Compound & System & Functional & Remark & Co 2p3/2 XPS peak position on a Fermi-referenced binding-energy scale calibrated with one measured line [eV] \\
\hline
bare CoSi2(111), ending in a Si-Co-Si trilayer & surface Co atom (bonded to 7 Si, and to Mo of the adsorbate; 0.6 Å below the adsorbate-free surface's top heavy atom) beside reacted Mo(CO)6 (split into C5MoO5 (on Co and Si) and CO (on Co)), coverage 0.91 per nm² & PBEsol ΔSCF on r2SCAN+rVV10 geometries & its lab check passed, but had no case like this; its calibration, in a metal, may not carry over; other products may be lower & 778.41 \\
bare (0001)-oriented cobalt surface & surface Co atom (bonded to 9 Co, and to S of the adsorbate; 0.1 Å above the adsorbate-free surface's top heavy atom; one of 2 alike) beside reacted MeSH (split into CH3S (on Co) and H (on Co)), coverage 1.19 × 10¹⁴ cm⁻² & PBEsol ΔSCF on r2SCAN+rVV10 geometries & its lab check passed, but had no case like this; its calibration, in a metal, may not carry over; other products may be lower; about the mean of a spin-split line & 778.21 \\